Computed values

A two-dimensional structure of GeSc2Te4 (ε_xx = +2.4%, other strain components zero, x ∥ shortest lattice vector) was studied in DFT (PBEsol), where its m_h* (harmonic average over directions) equals 0.231 m_e, its strain energy per atom equals 2.899 meV per atom and its 2D uniaxial stress σ (positive in tension) equals 2.110 N/m.
NiCo4Hf5 in P4/mmm was studied in DFT (PBE), where its net spin moment equals 0.26 Bohr magnetons per atom.
Within DFT-LDA, CdI2-type CoBr2 is found to have a bulk modulus B of 33 GPa. As measured, it has a bulk modulus of 24.9 GPa.
LaPtSi in I41md was studied in DFT (PBE), where its density of states within about 0.2 eV of the Fermi energy equals 0.652 states/eV per atom.
Within DFT (PBEsol), HfTiN2 in R3m is found to have a ρλ figure of merit for basal-plane transport of 12.88 10⁻¹⁶ Ω m² and a ρλ along the c-axis of 12.43 10⁻¹⁶ Ω m².
Within DFT (PBE), Co2Pd in P63/mmc is found to have a cell volume per atom of 12.8 Å³/atom.
Within DFT (PBE), BeCd2S2Se in P3m1 is found to have a bulk modulus B of 57 GPa.
NiAs-type MnSe in P63/mmc was studied in DFT-LDA, where its min. optical phonon freq. at Γ (imag. as negative) equals 111.2 cm^-1.
Within PET-OMAD-S (machine-learned potential), TaTiC2 in C2/m (+0.75% [001] uniaxial strain) is found to have a strain energy per atom of 0.622 meV per atom and an applied uniaxial stress (σ > 0 for tension) of 2.657 GPa.
MoWO6 in P21 was studied in DFT-LDA (remark: doubtful), where its average electron effective mass equals 0.43 m_e.
Pb2HfTaO6 in Fm-3m was studied in MACE-MPA-0 (machine-learned potential), where its cell volume per atom equals 14.0 Å³/atom.
GaInSc2S6 in Cm was studied in DFT (PBEsol), where its cell volume per atom equals 21.1 Å³/atom.